Computed values

We ran PBEsol on r²SCAN geometries on magnesium interstitial in amorphous Ru80P20 (initially placed in the largest voids and relaxed, averaged over sites) (remark: not checked against measurements; a learned potential made the glass; other atoms move most in some hops; some hops end in hardly any well) and found that its E_sol at the TS of the minimum-barrier hop (vs. bulk Mg) is 1.94 eV.
We ran r2SCAN on an extra Ag atom in amorphous TaC (relaxed from the largest voids, mean over sites) (remark: this method missed its lab check; a learned potential made the glass; other atoms move most in some hops; an estimate, as the glass settled further at some sites; the glass settled further at some sites; some hops don't start from their lowest state; single hops understate the barrier to diffusion) and found that its E_sol at the TS of the minimum-barrier hop (vs. bulk Ag) is 2.71 eV.
We ran PBEsol on r²SCAN geometries on hafnium interstitial in amorphous Ni50Zr50 (initially placed in the largest voids and relaxed, averaged over sites) (remark: not checked against measurements; a learned potential made the glass; other atoms move most in some hops) and found that its E_sol at the TS of the minimum-barrier hop (vs. bulk Hf) is 1.44 eV.
We ran RPBE on r²SCAN geometries on lanthanum interstitial in amorphous NbN (initially placed in the largest voids and relaxed, averaged over sites) (remark: the same calculation in r2SCAN missed its lab check; a learned potential made the glass; other atoms move most in some hops; an estimate, as the glass settled further at some sites; single hops understate the barrier to diffusion) and found that its E_sol at the TS of the minimum-barrier hop (vs. bulk La) is 1.83 eV.
We ran PBEsol on r²SCAN geometries on germanium interstitial in amorphous TaC (initially placed in the largest voids and relaxed, averaged over sites) (remark: the same calculation in r2SCAN missed its lab check; a learned potential made the glass; an estimate, as the glass settled further at some sites; the glass settled further at some sites; some hops don't start from their lowest state; single hops understate the barrier to diffusion) and found that its E_sol at the TS of the minimum-barrier hop (vs. bulk Ge) is 1.96 eV.
When germanium interstitial in amorphous Ni50Zr50 (initially placed in the largest voids and relaxed, averaged over sites) is calculated with RPBE on r²SCAN geometries (remark: not checked against measurements; a learned potential made the glass; other atoms move most in some hops), the E_sol at the TS of the minimum-barrier hop (vs. bulk Ge) is 0.04 eV.
When an extra Ni atom in amorphous Ni55W45 (relaxed from the largest voids, mean over sites) is calculated with RPBE on r²SCAN geometries (remark: not checked against measurements; a learned potential made the glass; a lower path may be missing), the E_sol at the TS of the minimum-barrier hop (vs. bulk Ni) is 1.71 eV.
We ran r2SCAN on bismuth interstitial in amorphous W2C (initially placed in the largest voids and relaxed, averaged over sites) (remark: this method missed its lab check; a learned potential made the glass; an estimate, as the glass settled further at some sites; other atoms move most in some hops; single hops understate the barrier to diffusion) and found that its E_sol at the TS of the minimum-barrier hop (vs. bulk Bi) is 6.22 eV.